DFT results

When an antiparallel bilayer of HfSe2 in AbC CbA stacking (sites lettered from the bottom, anions in capitals) is calculated with rev-vdW-DF2 (remark: not checked against measurements; sensitive to the choice of valence shells), the energy relative to AbC AcB stacking is 67.86 meV per unit cell and the interlayer spacing between the facing atomic planes is 3.622 Å.
When an antiparallel bilayer of SnS2 midway between AbC AcB and AbC BaC stacking (at +4% biaxial strain, sites lettered from the bottom, anions in capitals) is calculated with HSE06-D3(BJ) on r2SCAN+rVV10 geometries (remark: not checked against measurements; sensitive to the layer spacing, which this method didn't relax), the energy relative to AbC AcB stacking is 30.60 meV per unit cell.
When double-layer PtS2 with a 180° interlayer rotation and atomic planes stacked AbC CbA from bottom to top (+2% in-plane biaxial strain, sites labeled bottom to top, uppercase for anions and lowercase for cations) is calculated with rev-vdW-DF2 (remark: not checked against measurements; sensitive to the choice of valence shells), the energy relative to AbC AcB stacking is 120.87 meV per unit cell and the interlayer spacing between the facing atomic planes is 3.647 Å.
We ran HSE06-D3(BJ) on r2SCAN+rVV10 geometries on an antiparallel bilayer of HfS2 midway between AbC AcB and AbC BaC stacking (at -2% biaxial strain, sites lettered from the bottom, anions in capitals) (remark: not checked against measurements; sensitive to the layer spacing, which this method didn't relax) and found that its energy relative to AbC AcB stacking is 16.27 meV per unit cell.
We ran rev-vdW-DF2 on an antiparallel bilayer of SnS2 on HfS2 midway between AbC AcB and AbC BaC stacking (registry given bottom first, anions in caps, strained to a shared lattice constant a) (remark: not checked against measurements; sensitive to the choice of valence shells) and found that its energy relative to AbC AcB stacking is 19.43 meV per unit cell and its interlayer spacing between the facing atomic planes is 3.097 Å.
When an antiparallel bilayer of SnSe2 with its upper layer shifted 5/12 of the cell's long diagonal from AbC CbA stacking (sites lettered from the bottom, anions in capitals, AbC AcB is at 1/3) is calculated with r2SCAN+rVV10 (remark: not checked against measurements), the energy relative to AbC AcB stacking is 11.22 meV per unit cell, the interlayer spacing between the facing atomic planes is 3.185 Å and the electrostatic potential step (vacuum above minus below) is 12.7 mV.
When double-layer ZrSe2 with a 180° interlayer rotation and atomic planes stacked AbC CbA from bottom to top (+4% in-plane biaxial strain, sites labeled bottom to top, uppercase for anions and lowercase for cations) is calculated with HSE06-D3(BJ) on r2SCAN+rVV10 geometries (remark: not checked against measurements; sensitive to the layer spacing, which this method didn't relax), the energy relative to AbC AcB stacking is 120.58 meV per unit cell.
We ran HSE06-D3(BJ) on r2SCAN+rVV10 geometries on an antiparallel bilayer of SnSe2 on HfSe2 in AbC CbA stacking (registry given bottom first, anions in caps, strained to a shared lattice constant a) (remark: not checked against measurements; sensitive to the layer spacing, which this method didn't relax) and found that its energy relative to AbC AcB stacking is 125.98 meV per unit cell.
When an antiparallel bilayer of PtSe2 midway between AbC AcB and AbC BaC stacking (at -4% biaxial strain, sites lettered from the bottom, anions in capitals) is calculated with optB86b-vdW (remark: not checked against measurements; sensitive to the choice of valence shells), the energy relative to AbC AcB stacking is 21.98 meV per unit cell and the interlayer spacing between the facing atomic planes is 3.129 Å.
When an antiparallel bilayer of PtSe2 on HfS2 midway between AbC AcB and AbC BaC stacking (registry given bottom first, anions in caps, strained to a shared lattice constant a) is calculated with rev-vdW-DF2 (remark: not checked against measurements; sensitive to the choice of valence shells), the energy relative to AbC AcB stacking is 21.07 meV per unit cell and the interlayer spacing between the facing atomic planes is 3.144 Å.